Within HSE06 hybrid DFT, a vacancy of Al next to interstitial H in θ-Al2O3 (space group C2/m) (in its lowest form at each charge) (remark: the supercell may bias an open shell's anisotropy; not checked against measurements) is found to have a formation energy shift per percent of tensile biaxial (001) strain, q = -1, at E_F = E_V of 180 meV/% and a dE_f/dε (uniaxial stress ∥ [100], tensile ε > 0, q = -1, E_F = E_VBM) of 15 meV/%.
A vanadium-for-gallium substitution in IGZO (space group P2/m, no. 10) (ordered cation distribution, stable (not metastable) configuration for each charge state) was studied in r2SCAN meta-GGA (remark: the supercell may bias an open shell's anisotropy; not checked against measurements), where its biaxial strain coefficient of the formation energy, (001) plane, tensile strain positive, charge state q = 0 equals -13 meV/% and its dE_f/dε (uniaxial stress ∥ [100], tensile ε > 0, q = 0) equals 3 meV/%.
Within r2SCAN meta-GGA, a zinc-for-magnesium substitution in periclase (magnesia) (most stable geometry for each charge state) (remark: the supercell may bias an open shell's anisotropy; not checked against measurements) is found to have a biaxial strain coefficient of the defect formation energy ((001) plane, tensile positive), lowest value over all orientations, charge state +1, Fermi energy at the valence-band edge of -21 meV/%, a max. slope of formation energy vs. (001) biaxial tensile strain across orientational variants of the defect, q = +1, E_F = VBM of -4 meV/%, a strain sensitivity of the defect formation energy under [110] uniaxial tensile stress, signed minimum over orientations (q = +1, Fermi level at VBM) of -10 meV/% and a max. dE_f/dε over orientations (uniaxial stress ∥ [110], tensile ε > 0, q = +1, E_F = E_VBM) of -2 meV/%.
Within HSE06 hybrid DFT, a nitrogen-for-oxygen substitution next to a lithium-for-gallium substitution in β-gallia (space group C2/m, no. 12) (most stable geometry for each charge state) (remark: the supercell may bias an open shell's anisotropy; not checked against measurements) is found to have a formation energy shift per percent of tensile biaxial (001) strain, q = +1, at E_F = E_V of -82 meV/% and a dE_f/dε (uniaxial stress ∥ [100], tensile ε > 0, q = +1, E_F = E_VBM) of -30 meV/%.